DFT results

Calculations on the (100) surface of Pt7Sn3 (space group C2/m) (15.2 Å film) with HSE06 yield an average DOS within approximately ±0.2 eV of the Fermi level of 0.243 states/eV per atom.
Calculations on a (100) slab of D022 Al3V (space group I4/mmm) (7.5 Å thick film) with LDA yield an average DOS within approximately ±0.2 eV of the Fermi level of 0.717 states/eV per atom, a spin polarization near E_F of -0.83 % and a maximum local spin moment of 0.716 μB.
With LDA, we obtain for a (010) film of Ni5Mg (about 11 Å thick, with gold in place of the outermost nickel) an average DOS within approximately ±0.2 eV of the Fermi level of 1.007 states/eV per atom, a spin polarization near E_F of -47.92 % and a maximum local spin moment of 0.418 μB.
With WC, we obtain for a (11-20) slab of LaLuO2 (space group R-3m) (5.1 Å thick film) an average DOS within approximately ±0.2 eV of the Fermi level of 0.576 states/eV per atom.
With HSE06, we obtain for a (010) slab of La6NO5 (space group C2/m) (5.4 Å thick film) an average DOS within approximately ±0.2 eV of the Fermi level of 0.665 states/eV per atom.
Calculations on ordered Ba0.8Sr0.2Au (space group P4/mmm) with HSE06 yield an average DOS within approximately ±0.2 eV of the Fermi level of 0.659 states/eV per atom.
With MS-PBEl, we obtain for a (001) slab of AuHf4S8 (space group F-43m) (5.2 Å thick film) an average DOS within approximately ±0.2 eV of the Fermi level of 0.480 states/eV per atom.
Calculations on a (0001) slab of Cu3Si (space group P63/mmc) (6.1 Å thick film) with r²SCAN (remark: doubtful) yield an average DOS within approximately ±0.2 eV of the Fermi level of 0.336 states/eV per atom.
With N12, we obtain for a (100) slab of NiRh3B2 (space group C2/m) (10.9 Å thick film) an average DOS within approximately ±0.2 eV of the Fermi level of 0.918 states/eV per atom.
With r²SCAN, we obtain for the (11-20) surface of Mn4NiAuN2 (space group P-6m2) (5.6 Å film) an average DOS within approximately ±0.2 eV of the Fermi level of 0.481 states/eV per atom, a spin polarization near E_F of 4.39 % and a maximum local spin moment of 3.845 μB.
With HSE06, we obtain for PtPd2Cu (space group Cmcm) an average DOS within approximately ±0.2 eV of the Fermi level of 0.999 states/eV per atom.
Calculations on a (110) slab of CoMoNb2 (space group Fm-3m) (4.4 Å thick film) with optPBE-vdW yield an average DOS within approximately ±0.2 eV of the Fermi level of 1.631 states/eV per atom, a spin polarization near E_F of 4.15 % and a maximum local spin moment of 0.108 μB.